Computed values

compound, symmetry, method, result
CsYI4, "C2/c, #15", r²SCAN+rVV10, average volume per atom 57.0 Å^3/atom
SmRu3B2, "P6/mmm, #191", r2SCAN, absorption cross section per unit volume of a small sphere in water from 400 to 700 nm 16 μm²/μm³; absorption cross section per unit volume of a small sphere in water from 700 to 1350 nm 4.9 μm²/μm³
Y2VO5, "P2_12_12_1, #19", r²SCAN+U, elastic constant C11 305 GPa; elastic constant C12 120 GPa; elastic constant C13 126 GPa; elastic constant C22 206 GPa; elastic constant C23 107 GPa; elastic constant C33 225 GPa
BaY2S4, "Cmcm, #63", r²SCAN+rVV10, a-axis electron effective mass 0.30 m0; electron m* (∥ b) 0.61 m0; electron mass parallel to the c-axis 1.1 m0